Computed values

[transition-state theory on rev-vdW-DF2//r2SCAN+rVV10 (no better than guessing on published processes)] bare W(110) versus amorphous Si3N4 with 4.3 NH2 and 4.3 NH per nm², initial uptake of trichloro(cyclopentadienyl)hafnium after the inhibitor bis(dimethylamino)dimethylsilane (100 Pa; a full layer wherever it stays), precursor at 10 Pa (remark: this method missed its lab check on sticking probabilities; first steps on ideal surfaces, not a film's selectivity; one patch of a glass that a learned potential made; the limits are for a further step that takes 1 s or no time; the slab has a lower form; this approach missed its lab check on selectivity; uptake on W(110) may be too high): lower bound on the orders of magnitude by which uptake is faster on W(110) than on Si3N4 at 150 °C = -16.3, lower bound on the orders of magnitude by which uptake is faster on W(110) than on Si3N4 at 250 °C = -12.9, upper bound of log_10(r_W(110)/r_Si3N4), r = uptake rate, at 150 °C = -15.0, upper bound of log_10(r_W(110)/r_Si3N4), r = uptake rate, at 250 °C = -11.8